- WCrMn4 [F-43m], neutral W-on-Mn antisite, 24-atom cell: DFT (r2SCAN) (remark: doubtful) mean outward shift of the defect site's first shell of neighbours 0.071 Å, largest shift of a host atom 0.079 Å
- Ca$_{2}$SnBiO$_{6}$ [R3], neutral bismuth-on-calcium antisite defect (site 1 of 2), 30 atoms per supercell: DFT (r2SCAN) mean outward shift of the defect site's first shell of neighbours -0.005 Å, largest shift of a host atom 0.189 Å
- Ta$_{2}$NbRu$_{4}$Co$_{5}$ [Pm], neutral ruthenium monovacancy (next to 6 Co, 1 Nb, 2 Ru and 3 Ta), 24 atoms per supercell: DFT (r2SCAN) mean outward shift of the defect site's first shell of neighbours -0.024 Å, largest shift of a host atom 0.159 Å
- K2IrF6 [P-3m1], neutral F vacancy, 27-atom cell: DFT (r2SCAN) mean outward shift of the defect site's first shell of neighbours -0.009 Å, largest shift of a host atom 0.407 Å
- La$_{2}$Pd$_{4}$InGe$_{3}$ [P$\bar{4}$m2], neutral germanium monovacancy (4-fold site), 30 atoms per supercell: DFT (r2SCAN) mean outward shift of the defect site's first shell of neighbours 0.168 Å, largest shift of a host atom 0.174 Å
- Ir$_{7}$Ga [Fm$\bar{3}$m], neutral iridium-on-gallium antisite defect, 32 atoms per supercell: DFT (r2SCAN) mean outward shift of the defect site's first shell of neighbours -0.013 Å, largest shift of a host atom 0.013 Å
- HfS2 [Fd-3m], neutral S vacancy, 24-atom cell: DFT (r2SCAN) mean outward shift of the defect site's first shell of neighbours 0.309 Å, largest shift of a host atom 0.356 Å
- Nb$_{3}$MoN$_{4}$ [P$\bar{6}$m2], neutral molybdenum-on-niobium antisite defect (site 2 of 2), 32 atoms per supercell: DFT (r2SCAN) mean outward shift of the defect site's first shell of neighbours -0.020 Å, largest shift of a host atom 0.021 Å
- MoIr$_{3}$O$_{8}$ [R$\bar{3}$], neutral oxygen monovacancy (next to 3 Ir), 24 atoms per supercell: DFT (r2SCAN) mean outward shift of the defect site's first shell of neighbours -0.163 Å, largest shift of a host atom 0.325 Å
- ordered ZrBr$_{1.5}$Cl$_{1.5}$ [P$\bar{6}$2m], neutral zirconium monovacancy, 24 atoms per supercell: r2SCAN+D3(BJ) mean outward shift of the defect site's first shell of neighbours -0.065 Å, largest shift of a host atom 0.438 Å
- Pt$_{2}$Pd$_{4}$B [Fddd], neutral palladium monovacancy, 28 atoms per supercell: DFT (r2SCAN) mean outward shift of the defect site's first shell of neighbours -0.048 Å, largest shift of a host atom 0.091 Å
- Na$_{3}$AuIn$_{2}$ [Fd$\bar{3}$m], neutral gold-on-sodium antisite defect, 24 atoms per supercell: DFT (r2SCAN) mean outward shift of the defect site's first shell of neighbours -0.105 Å, largest shift of a host atom 0.233 Å
- CaF2-type nickel disilicide, neutral silicon monovacancy, 24 atoms per supercell: DFT (r2SCAN) mean outward shift of the defect site's first shell of neighbours 0.050 Å, largest shift of a host atom 0.058 Å
- MnCl$_{2}$Br$_{2}$ [P$\bar{1}$], neutral chlorine monovacancy, 30 atoms per supercell: rVV10 mean outward shift of the defect site's first shell of neighbours 0.207 Å, largest shift of a host atom 0.566 Å
- Y8Sb3PTe4 [R-3m], neutral Sb vacancy, 32-atom cell: DFT (r2SCAN) mean outward shift of the defect site's first shell of neighbours -0.060 Å, largest shift of a host atom 0.090 Å
- InAl$_{7}$P$_{3}$As$_{5}$ [Cm], neutral phosphorus monovacancy (next to 2 Al and 2 In), 48 atoms per supercell: DFT (r2SCAN) mean outward shift of the defect site's first shell of neighbours -0.187 Å, largest shift of a host atom 0.460 Å
- Nb$_{2}$CuCS$_{2}$ [P3m1], neutral copper-on-niobium antisite defect (3-fold site), 24 atoms per supercell: DFT (r2SCAN) mean outward shift of the defect site's first shell of neighbours -0.007 Å, largest shift of a host atom 0.157 Å
- TiCoPtAl [R3m], neutral Pt-on-Co antisite, 32-atom cell: DFT (r2SCAN) mean outward shift of the defect site's first shell of neighbours 0.032 Å, largest shift of a host atom 0.039 Å
- Nb$_{2}$Ru [P$\bar{3}$m1], neutral niobium monovacancy (next to 2 Nb and 6 Ru), 54 atoms per supercell: DFT (r2SCAN) mean outward shift of the defect site's first shell of neighbours 0.015 Å, largest shift of a host atom 0.089 Å
- HfMnIr2 [Pmmm], neutral Ir vacancy (site 1 of 2), 32-atom cell: DFT (r2SCAN) mean outward shift of the defect site's first shell of neighbours -0.024 Å, largest shift of a host atom 0.056 Å
- RbMgIrCl$_{6}$ [P312], neutral chlorine monovacancy, 27 atoms per supercell: DFT (r2SCAN) mean outward shift of the defect site's first shell of neighbours 0.136 Å, largest shift of a host atom 0.372 Å
- SrAg$_{6}$Zn$_{6}$ [C2/m], neutral zinc-on-silver antisite defect (site 2 of 3), 26 atoms per supercell: DFT (r2SCAN) mean outward shift of the defect site's first shell of neighbours -0.019 Å, largest shift of a host atom 0.079 Å
- Y$_{6}$AsSb$_{5}$ [C2/m], neutral antimony monovacancy (site 1 of 3), 36 atoms per supercell: DFT (r2SCAN) mean outward shift of the defect site's first shell of neighbours 0.037 Å, largest shift of a host atom 0.086 Å
- Ba$_{2}$Au$_{4}$Ga$_{3}$Sn [P$\bar{4}$m2], neutral gold monovacancy (site 3 of 3), 30 atoms per supercell: DFT (r2SCAN) mean outward shift of the defect site's first shell of neighbours 0.010 Å, largest shift of a host atom 0.250 Å